| crystal | space group | theory | result |
|---|---|---|---|
| barium rhodium phosphide (Ba6RhP) | R-3 | r²SCAN | mean Bader charge (Ba) 0.75 e; mean Bader charge (Rh) -2.38 e; mean Bader charge (P) -1.98 e |
| intermetallic Ba2NiAu | Amm2 | r²SCAN | mean Bader charge (Ba) 1.10 e; mean Bader charge (Ni) -0.87 e; mean Bader charge (Au) -1.34 e |
| samarium ruthenium germanide (Sm2Ru3Ge5) | Ibam | r²SCAN | mean Bader charge (Sm) 1.58 e; mean Bader charge (Ru) -0.70 e; mean Bader charge (Ge) -0.21 e |
| intermetallic Gd3RhAu2In3 | P-62m | r²SCAN | mean Bader charge (Gd) 1.57 e; mean Bader charge (Rh) -1.26 e; mean Bader charge (Au) -1.64 e; mean Bader charge (In) -0.06 e |
| intermetallic Ba4SrAu2 | Ima2 | r²SCAN | mean Bader charge (Ba) 0.80 e; mean Bader charge (Sr) 0.41 e; mean Bader charge (Au) -1.80 e |
| intermetallic La3Cu4 | Cmcm | r²SCAN | mean Bader charge (La) 1.08 e; mean Bader charge (Cu) -0.81 e |
| strontium lanthanum copper sulfide (SrLaCuS3) | Pnma | r²SCAN | mean Bader charge (Sr) 1.53 e; mean Bader charge (La) 1.91 e; mean Bader charge (Cu) 0.41 e; mean Bader charge (S) -1.28 e |
| C12H8Cl2MnN4 | P2_1/c | r²SCAN+rVV10 | mean Bader charge (Mn) 1.45 e; mean Bader charge (C) 0.36 e; mean Bader charge (N) -1.30 e; mean Bader charge (H) 0.12 e; mean Bader charge (Cl) -0.74 e |
| MnCrTi(PO4)3 | R3c | r²SCAN+U | mean Bader charge (Mn) 1.63 e; mean Bader charge (Cr) 2.02 e; mean Bader charge (Ti) 2.49 e; mean Bader charge (P) 3.91 e; mean Bader charge (O) -1.49 e |
| barium scandium ruthenium oxide (Ba2ScRuO6) | Fm-3m | r²SCAN | mean Bader charge (Ba) 1.58 e; mean Bader charge (Sc) 2.08 e; mean Bader charge (Ru) 2.11 e; mean Bader charge (O) -1.23 e |
| yttrium bismuth selenide (Y3BiSe) | Pnma | r²SCAN+rVV10 | mean Bader charge (Y) 1.26 e; mean Bader charge (Bi) -2.01 e; mean Bader charge (Se) -1.76 e |
| ytterbium zirconium fluoride (YbZr2F11) | Ibam | r²SCAN | mean Bader charge (Yb) 2.42 e; mean Bader charge (Zr) 2.93 e; mean Bader charge (F) -0.75 e |
| Cs2Th(BO3)2 | R-3m | r²SCAN | mean Bader charge (Cs) 0.86 e; mean Bader charge (Th) 2.84 e; mean Bader charge (B) 2.40 e; mean Bader charge (O) -1.56 e |
| sodium radium uranium oxide (Na2RaU2O7) | I4/mmm | r²SCAN+U | mean Bader charge (Na) 0.87 e; mean Bader charge (Ra) 1.63 e; mean Bader charge (U) 2.80 e; mean Bader charge (O) -1.28 e |
| C12H11Br2NO4 | P-1 | r²SCAN+rVV10 | mean Bader charge (C) 0.44 e; mean Bader charge (H) 0.09 e; mean Bader charge (O) -1.20 e; mean Bader charge (N) -1.26 e; mean Bader charge (Br) -0.05 e |
| intermetallic Sr4PdPt2 | Cm | r²SCAN | mean Bader charge (Sr) 1.24 e; mean Bader charge (Pd) -1.52 e; mean Bader charge (Pt) -1.72 e |
| Y4AlAt5 | C2/m | r²SCAN+rVV10 | mean Bader charge (Y) 1.52 e; mean Bader charge (Al) -2.32 e; mean Bader charge (At) -0.75 e |
| intermetallic LaZn2 | P6/mmm | r²SCAN | mean Bader charge (La) 1.34 e; mean Bader charge (Zn) -0.67 e |
| intermetallic ZrPd4Sn | Cmmm | r²SCAN | mean Bader charge (Zr) 1.75 e; mean Bader charge (Pd) -0.59 e; mean Bader charge (Sn) 0.60 e |
| Nb2TiBi2PbSrO12 | I4mm | r²SCAN | mean Bader charge (Sr) 1.64 e; mean Bader charge (Pb) 1.46 e; mean Bader charge (Bi) 1.99 e; mean Bader charge (Ti) 2.34 e; mean Bader charge (Nb) 2.88 e; mean Bader charge (O) -1.26 e |
| intermetallic Ba3Ag2Al4 | C2/m | r²SCAN | mean Bader charge (Ba) 1.16 e; mean Bader charge (Ag) -1.28 e; mean Bader charge (Al) -0.23 e |
| intermetallic Sc3Co2Ru | P4/mmm | r²SCAN | mean Bader charge (Sc) 1.44 e; mean Bader charge (Co) -1.34 e; mean Bader charge (Ru) -1.63 e |
| intermetallic Ti6FeZn2 | P-62m | r²SCAN | mean Bader charge (Ti) 0.90 e; mean Bader charge (Fe) -2.26 e; mean Bader charge (Zn) -1.58 e |
| rubidium indium tin oxide (Rb2In2SnO6) | C2/m | r²SCAN | mean Bader charge (Rb) 0.86 e; mean Bader charge (In) 1.90 e; mean Bader charge (Sn) 2.47 e; mean Bader charge (O) -1.33 e |
| intermetallic SrMgZn2Al2 | P-3m1 | r²SCAN | mean Bader charge (Sr) 1.33 e; mean Bader charge (Mg) 1.56 e; mean Bader charge (Zn) -1.51 e; mean Bader charge (Al) 0.07 e |
| intermetallic Y6ZnIn | I4/mmm | r²SCAN | mean Bader charge (Zn) -1.44 e; mean Bader charge (In) -1.98 e |
| intermetallic Y8SnBi5 | I-4 | r²SCAN+rVV10 | mean Bader charge (Y) 1.46 e; mean Bader charge (Sn) -2.20 e; mean Bader charge (Bi) -1.89 e |
| Hf2Cr3Si | P63/mmc | r²SCAN | mean Bader charge (Hf) 1.25 e; mean Bader charge (Cr) -0.38 e; mean Bader charge (Si) -1.37 e |
| HfZrPd4Al2 | P-6m2 | r²SCAN | mean Bader charge (Hf) 1.82 e; mean Bader charge (Zr) 1.78 e; mean Bader charge (Pd) -1.72 e; mean Bader charge (Al) 1.64 e |
| thallium bromide (TlBr5) | Cm | r²SCAN+rVV10 | mean Bader charge (Tl) 0.74 e; mean Bader charge (Br) -0.15 e |
| potassium barium neptunium selenide (K3Ba2NpSe6) | C2/m | r²SCAN+rVV10 | mean Bader charge (K) 0.80 e; mean Bader charge (Ba) 1.43 e; mean Bader charge (Np) 1.92 e; mean Bader charge (Se) -1.20 e |
| CsRb4CuP2 | P63/mmc | r²SCAN+rVV10 | mean Bader charge (Cs) 0.65 e; mean Bader charge (Rb) 0.70 e; mean Bader charge (Cu) -0.18 e; mean Bader charge (P) -1.63 e |